Computed values

- Ho5Sb4Se (space group I4/m): r2SCAN+rVV10 ρ_calc 8.35 g cm⁻³, energy above the convex hull of competing phases 0 meV atom⁻¹, DOS(E_F) 0.20 per eV per atom